Calculated properties

At the r2SCAN meta-GGA level, AuIr5Cr2 [I4/mmm] shows a ρ_calc of 18.42 g/cm³, an average nearest-neighbour interatomic distance of 2.715 Å, a unit cell dimension a of 5.459 Å, a c lattice constant of 7.638 Å, an average bond length from Ir to its 12 closest atoms of 2.720 Å and an average bond length from Au to its 12 closest atoms of 2.720 Å. At the DFT-LDA level, 1T-SiTe2 [P-3m1] (remark: doubtful) shows a D(E) averaged from about 0.2 eV below to about 0.2 eV above E_F of 0.461 states/eV per atom and an average band velocity magnitude at E_F of 5.917 10⁵ m/s. According to DFT (PBEsol), YPd6Ga [P4/mmm] has a calculated E_g of 0.00 eV. According to r2SCAN+rVV10, AgNiY [Cmcm] has an atomic volume of 18.5 Å³ per atom. At the DFT (PBEsol) level, Ti8Mo2CuNi [I4/mmm] shows an E_form of -0.10 eV atom⁻¹. At the OFR2 level, HfSn2GeN4 [Cm] shows an E_form of -0.48 eV atom⁻¹. According to r2SCAN meta-GGA, AgPdMg2 [P4/mmm] (remark: doubtful) has an average band velocity magnitude at E_F of 9.545 10⁵ m/s. According to SOGGA, B20 RuGe (-2% uniaxial strain along [001]) has an atomic volume of 13.8 Å³ per atom.